Simulation summary

compound; space group; case; functional; remark; highest Γ-point phonon frequency [cm⁻¹]
ordered InAs0.5P0.5; P-4m2, #115; -; GGA-PBEsol; without LO-TO splitting; 296
GeSi5; P3m1, #156; -; GGA-PBEsol; without LO-TO splitting; 498
Y2Sc5GaN8; P4/mmm, #123; -; r²SCAN; without LO-TO splitting; 655
ordered MoSe0.5S1.5; -; isolated sheet; LDA; without LO-TO splitting; 461